Computed values

formula	case	method	remark	result
gaseous [BMe2Cl]2	-	PBE0-D3(BJ)	-	d(B-C), centre to ligand 1.555 Å; d(B-Cl), centre to ligand 1.784 Å; intrinsic atomic orbital charge on the central B 0.34 e; Bader charge of the central B atom 2.02 e; distance between the two central atoms 3.609 Å
gaseous BEtCl2⁻	doublet, anion of: dichloro(ethyl)borane	ωB97X-D3(BJ)	the ion is at best metastable	distance from the boron centre to a ligand carbon atom 1.601 Å; distance from the boron centre to a ligand chlorine atom 1.879 Å; angle subtended at B by C and Cl 113 °; Cl–B–Cl angle 111 °
gaseous BMe(NH2)2⁺	doublet, cation of: diamino(methyl)borane	ωB97X-D3(BJ)	-	B–C separation 1.555 Å; distance from the boron centre to a ligand nitrogen atom 1.439 Å; angle subtended at B by C and N 124 °; N–B–N angle 111 °
gaseous BMe2I	name: iododimethylborane	ωB97X-D3(BJ)	-	distance from the boron centre to a ligand carbon atom 1.560 Å; B–I separation 2.146 Å; C–B–C angle 124 °; angle subtended at B by C and I 118 °
gaseous BMe(PH3)⁺	doublet, rearranged, cation of: methyl(phosphine)boron	ωB97X-D3(BJ)	a structure keeps a stray imaginary mode	B–C separation 1.530 Å; B–P separation 1.950 Å
gaseous BMe(OMe)⁻	singlet, anion of: methoxo(methyl)boron	ωB97X-D3(BJ)	-	distance from the boron centre to a ligand carbon atom 1.615 Å; B–O separation 1.399 Å; angle subtended at B by C and O 107 °
gaseous [BMe2(OiPr)]2	-	PBE0-D3(BJ)	-	d(B-C), centre to ligand 1.572 Å; d(B-O), centre to ligand 1.357 Å; intrinsic atomic orbital charge on the central B 0.46 e; Bader charge of the central B atom 2.12 e; distance between the two central atoms 3.813 Å
gaseous BMe3(PH3)	name: trimethyl(phosphine)boron	ωB97X-D3(BJ)	-	distance from the boron centre to a ligand carbon atom 1.623 Å; B–P separation 2.011 Å; C–B–C angle 114 °; angle subtended at B by C and P 104 °
gaseous [B(iPr)3]2	-	PBE0-D3(BJ)	-	d(B-C), centre to ligand 1.579 Å; intrinsic atomic orbital charge on the central B 0.37 e; Bader charge of the central B atom 1.96 e; distance between the two central atoms 6.197 Å
the transition state of the gas-phase ligand exchange B(CH3)3 + AlCl3 → BCl(CH3)2 + Al(CH3)Cl2	singlet path	ωB97X-D3(BJ)	-	d(B–C) of the breaking bond 2.36 Å; B–C Mayer BO (bond being broken) 0.25; d(Al–Cl) of the breaking bond 2.30 Å; Al–Cl Mayer BO (bond being broken) 0.59; d(B–Cl) of the forming bond 1.92 Å; Mayer bond index for the forming B-Cl bond 0.82
gaseous BMeI⁻	singlet, anion of: iodo(methyl)boron	ωB97X-D3(BJ)	-	B–C separation 1.600 Å; B–I separation 2.451 Å; angle subtended at B by C and I 100 °
the gas-phase silylation B(CH3)3 + SiH4 → CH3B(CH3)SiH3 + CH4	-	ωB97X-D3(BJ)	-	reacting B-C bond length in reactant 1 1.58 Å; Mayer bond order of the reacting B-C bond in the first reactant 1.19; Hirshfeld charge q_B in reactant 1 0.20 e; length of the reacting H–Si bond in the second reactant 1.48 Å; Mayer bond order in reactant 2 of the H–Si bond involved in the reaction 0.96
gaseous B(CH2SiMe3)Cl2	-	PBE0-D3(BJ)	-	d(B-C), centre to ligand 1.528 Å; d(B-Cl), centre to ligand 1.759 Å; intrinsic atomic orbital charge on the central B 0.22 e; Bader charge of the central B atom 2.04 e
complex of ZnH(CH₃) with BH₂CH₃ formed when Zn(CH₃)₂ and BH₃ exchange ligands in the gas phase	spin singlet	ωB97X-D3(BJ)	-	B-C internuclear distance for the bond formed in going from reactants to products 1.60 Å; Mayer bond order of the B–C bond formed in the reaction 1.16
gaseous BEt3	name: triethylborane	ωB97X-D3(BJ)	-	distance from the boron centre to a ligand carbon atom 1.579 Å; C–B–C angle 120 °
intermediate of the gas-phase ligand exchange Ni(CH2CHCH2)Cp + BH3 → NiHCp + BH2CH2CHCH2	in the singlet state, with the new bonds and those yet to be cleaved	ωB97X-D3(BJ)	-	B-C internuclear distance for the bond formed in going from reactants to products 1.63 Å; Mayer bond order of the B–C bond formed in the reaction 0.99
the product complex of the gas-phase ligand exchange Ti(CH3)Cl3 + BH3 → TiHCl3 + BH2CH3	singlet	ωB97X-D3(BJ)	-	B-C internuclear distance for the bond formed in going from reactants to products 1.57 Å; Mayer bond order of the B–C bond formed in the reaction 1.23
gaseous BMe2(OMe)	name: methoxydimethylborane	ωB97X-D3(BJ)	-	distance from the boron centre to a ligand carbon atom 1.576 Å; B–O separation 1.367 Å; C–B–C angle 122 °; smallest ∠(C–B–O) 117 °; largest carbon–boron–oxygen bond angle 121 °
gaseous [BMe2Br]2	-	PBE0-D3(BJ)	-	d(B-C), centre to ligand 1.554 Å; d(B-Br), centre to ligand 1.950 Å; intrinsic atomic orbital charge on the central B 0.30 e; Bader charge of the central B atom 1.93 e; distance between the two central atoms 3.699 Å
gaseous BMe3(OH2)	name: aquatrimethylboron	ωB97X-D3(BJ)	-	distance from the boron centre to a ligand carbon atom 1.604 Å; B–O separation 1.926 Å; minimum bond angle θ(C–B–C) 117 °; largest ∠C–B–C 118 °; smallest ∠(C–B–O) 99 °; largest carbon–boron–oxygen bond angle 100 °
gaseous BMe2(NHMe)⁺	doublet, cation of: dimethyl(methylamino)borane	ωB97X-D3(BJ)	-	distance from the boron centre to a ligand carbon atom 1.555 Å; B–N separation 1.506 Å; C–B–C angle 127 °; smallest ∠(C–B–N) 116 °; largest carbon–boron–nitrogen bond angle 117 °
transition state of the gas-phase ligand exchange Ru(C2H5)Cp(CO)2 + BH3 → RuHCp(CO)2 + BH2CH2CH3	on the singlet potential energy surface	ωB97X-D3(BJ)	-	d(B–C) of the forming bond 1.68 Å; Mayer bond index for the forming B-C bond 0.84
gaseous BMe2	name: dimethylboron	ωB97X-D3(BJ)	-	distance from the boron centre to a ligand carbon atom 1.555 Å; C–B–C angle 128 °
gaseous B(CF3)3	name: tris(trifluoromethyl)borane	ωB97X-D3(BJ)	-	distance from the boron centre to a ligand carbon atom 1.609 Å; C–B–C angle 120 °